DFT results

NbVN2 (P3m1) / PBEsol / density ρ: 6.148 g/cc / average nearest-neighbor distance: 1.891 Å / lattice parameter along the a axis: 3.070 Å / lattice constant c: 5.687 Å / ⟨d⟩ from the V site to its 4 NNs: 1.896 Å
Mo6PtIr (Pm-3) / PBEsol / density ρ: 13.19 g/cc / average nearest-neighbor distance: 2.540 Å / lattice parameter along the a axis: 4.949 Å / ⟨d⟩ from the Ir site to its 12 NNs: 2.764 Å
InLaPt2Al2 (P-3m1) / r2SCAN / density ρ: 9.555 g/cc / average nearest-neighbor distance: 2.733 Å / lattice parameter along the a axis: 4.409 Å / lattice constant c: 7.204 Å / ⟨d⟩ from the In site to its 12 NNs: 2.912 Å
CsCu2F3 (Immm) / r2SCAN / density ρ: 5.223 g/cc / average nearest-neighbor distance: 2.155 Å / lattice constant b: 4.593 Å / ⟨d⟩ from the Cu site to its 5 NNs: 2.231 Å
MgCd4O5 (I-4) / r2SCAN / density ρ: 6.025 g/cc / average nearest-neighbor distance: 2.082 Å / lattice parameter along the a axis: 7.829 Å / lattice constant c: 4.982 Å / ⟨d⟩ from the O site to its 4 NNs: 2.152 Å
Sr2SnTe3 (Immm) / PBEsol / density ρ: 5.401 g/cc / average nearest-neighbor distance: 3.230 Å / lattice parameter along the a axis: 4.606 Å / lattice constant b: 6.510 Å / lattice constant c: 13.88 Å / ⟨d⟩ from the Sr site to its 6 NNs: 3.282 Å
VC (Cmcm) / PBEsol / density ρ: 6.372 g/cc / average nearest-neighbor distance: 2.008 Å / lattice parameter along the a axis: 2.944 Å / lattice constant b: 7.525 Å / lattice constant c: 2.963 Å / ⟨d⟩ from the C site to its 2 NNs: 1.877 Å; vs expt.: VC (Fm-3m): density = 5.8 g/cm³
Li2MgSnSe4 (P2/m) / r2SCAN / density ρ: 4.671 g/cc / average nearest-neighbor distance: 2.706 Å / lattice parameter along the a axis: 6.701 Å / lattice constant b: 3.888 Å / lattice constant c: 6.822 Å / angle between the a and c axes of the conventional cell: 109.0 degrees; vs expt.: Li2MgSnSe4 (orthorhombic): density = 3.867 g/cm³ (calculated from X-ray cell)
beta-sodium azide, initialized in the R3m phase / r2SCAN / density ρ: 1.903 g/cc / average nearest-neighbor distance: 1.504 Å / lattice parameter along the a axis: 3.589 Å / lattice constant c: 15.26 Å / minimum pair distance r_min around Na sites: 2.481 Å; vs expt.: density = 1.846 g/cm³ (F5_1, trigonal), a = 3.646, c = 15.223 Å (β, single crystal, X-ray diffraction)
Cu2InBS4 (I-4) / r2SCAN / density ρ: 4.529 g/cc / average nearest-neighbor distance: 2.106 Å / lattice parameter along the a axis: 5.220 Å / lattice constant c: 10.25 Å / In–neighbour distance averaged over the 4 closest atoms: 2.464 Å / B–neighbour distance averaged over the 4 closest atoms: 1.951 Å
Rb2PdCd2Cl8 (C2/m) / r2SCAN / density ρ: 3.732 g/cc / average nearest-neighbor distance: 2.525 Å / lattice parameter along the a axis: 11.85 Å / lattice constant b: 6.699 Å / lattice constant c: 9.252 Å / angle between the a and c axes of the conventional cell: 107.7 degrees
CsAg2RhF6 (R-3) / r2SCAN / density ρ: 5.319 g/cc / average nearest-neighbor distance: 2.156 Å / lattice parameter along the a axis: 6.394 Å / lattice constant c: 14.96 Å / ⟨d⟩ from the Cs site to its 6 NNs: 2.958 Å
Fe3PtB2 (Fmm2) / r2SCAN / density ρ: 10.60 g/cc / average nearest-neighbor distance: 2.212 Å / lattice parameter along the a axis: 4.376 Å / lattice constant b: 7.335 Å / lattice constant c: 7.502 Å / ⟨d⟩ from the Pt site to its 15 NNs: 2.584 Å
Fe3Ir (Pm-3n) / r2SCAN / density ρ: 11.61 g/cc / average nearest-neighbor distance: 2.412 Å / lattice parameter along the a axis: 4.686 Å / ⟨d⟩ from the Fe site to its 14 NNs: 2.723 Å
V2MoCr (F-43m), -1.5% biaxial strain in the (001) plane / r2SCAN / density ρ: 7.954 g/cc / average nearest-neighbor distance: 2.569 Å / shortest Cr–neighbor distance in the first coordination shell: 2.569 Å / largest Cr–ligand distance in the first coordination shell: 2.569 Å / lattice strain perpendicular to the (001) planes: 1.316 %
TiPtAg (P4/nmm) / r2SCAN / density ρ: 11.92 g/cc / average nearest-neighbor distance: 2.681 Å / lattice parameter along the a axis: 3.372 Å / lattice constant c: 8.594 Å / ⟨d⟩ from the Ag site to its 14 NNs: 3.000 Å
vacancy-ordered double perovskite Rb2PtBr6 (Fm-3m) / PBEsol / density ρ: 5.040 g/cc / average nearest-neighbor distance: 2.739 Å / lattice parameter along the a axis: 10.37 Å / mean first-shell distance at the Br site: 2.474 Å; vs expt.: a = 10.41 Å (K2PtCl6 type, cubic, X-ray powder diffraction)
HfSnTe4 (C2/m) / r2SCAN+D3(BJ) / density ρ: 6.982 g/cc / average nearest-neighbor distance: 2.895 Å / lattice parameter along the a axis: 15.07 Å / lattice constant b: 3.966 Å / lattice constant c: 7.313 Å / angle between the a and c axes of the conventional cell: 118.5 degrees
KNaN2Cl (C2/m) / r2SCAN / density ρ: 2.087 g/cc / average nearest-neighbor distance: 2.084 Å / lattice parameter along the a axis: 14.26 Å / lattice constant b: 3.976 Å / lattice constant c: 7.078 Å / angle between the a and c axes of the conventional cell: 95.13 degrees
Sr5MgSe5S (Cm) / r2SCAN / density ρ: 4.293 g/cc / average nearest-neighbor distance: 2.945 Å / lattice parameter along the a axis: 7.512 Å / lattice constant b: 12.97 Å / lattice constant c: 7.503 Å / angle between the a and c axes of the conventional cell: 109.8 degrees
V6AlGa (Pm-3) / r2SCAN / density ρ: 6.168 g/cc / lattice parameter along the a axis: 4.767 Å / ⟨d⟩ from the Ga site to its 12 NNs: 2.665 Å
Li2HgBr2I2 (P1) / HSE06 / density ρ: 4.373 g/cc / average nearest-neighbor distance: 2.615 Å / lattice parameter along the a axis: 6.085 Å / lattice constant b: 6.204 Å / lattice constant c: 7.551 Å / ⟨d⟩ from the Li site to its 4 NNs: 2.666 Å
InGaAl2As2Sb2 (P2) / HSE06 / density ρ: 4.806 g/cc / average nearest-neighbor distance: 2.559 Å / lattice parameter along the a axis: 6.006 Å / lattice constant b: 6.033 Å / lattice constant c: 6.026 Å / angle between the a and c axes of the conventional cell: 90.21 degrees
Mn4Pd3Ni (P4/mmm) / r2SCAN / density ρ: 8.634 g/cc / average nearest-neighbor distance: 2.643 Å / lattice parameter along the a axis: 2.953 Å / lattice constant c: 13.18 Å / ⟨d⟩ from the Pd site to its 8 NNs: 2.696 Å
YGa2Ge2 (P-3m1) / r2SCAN / density ρ: 5.892 g/cc / average nearest-neighbor distance: 2.635 Å / lattice parameter along the a axis: 4.338 Å / lattice constant c: 6.459 Å / ⟨d⟩ from the Ga site to its 4 NNs: 2.552 Å
Cd2Zr2Zn (I4/mmm) / r2SCAN / density ρ: 7.854 g/cc / average nearest-neighbor distance: 2.945 Å / lattice parameter along the a axis: 3.137 Å / lattice constant c: 20.30 Å / ⟨d⟩ from the Cd site to its 12 NNs: 3.095 Å
YScCu2Si2 (Imm2) / r2SCAN / density ρ: 5.061 g/cc / average nearest-neighbor distance: 2.531 Å / lattice parameter along the a axis: 4.072 Å / lattice constant b: 14.51 Å / lattice constant c: 7.044 Å / Y–neighbour distance averaged over the 12 closest atoms: 2.980 Å
La2Au (P-3m1) / r2SCAN / density ρ: 7.948 g/cc / average nearest-neighbor distance: 3.093 Å / lattice parameter along the a axis: 3.975 Å / lattice constant c: 7.248 Å / ⟨d⟩ from the Au site to its 6 NNs: 3.093 Å
HfAu2Al (P6_3/mmc) / r2SCAN / density ρ: 13.67 g/cc / average nearest-neighbor distance: 2.721 Å / lattice parameter along the a axis: 4.410 Å / lattice constant c: 8.644 Å / ⟨d⟩ from the Hf site to its 8 NNs: 2.908 Å
CsCdHgGaSe4 (C2) / r2SCAN / density ρ: 5.394 g/cc / average nearest-neighbor distance: 2.584 Å / lattice parameter along the a axis: 10.51 Å / lattice constant b: 9.197 Å / lattice constant c: 6.765 Å / angle between the a and c axes of the conventional cell: 128.5 degrees
InAl3P2Sb2 (Cm) / HSE06 / density ρ: 4.025 g/cc / average nearest-neighbor distance: 2.477 Å / lattice parameter along the a axis: 15.34 Å / lattice constant b: 4.193 Å / lattice constant c: 7.221 Å / angle between the a and c axes of the conventional cell: 117.1 degrees
Cd3HgSe4 (Cm) / r2SCAN / density ρ: 6.100 g/cc / average nearest-neighbor distance: 2.658 Å / lattice parameter along the a axis: 16.07 Å / lattice constant b: 4.352 Å / lattice constant c: 7.524 Å / angle between the a and c axes of the conventional cell: 117.9 degrees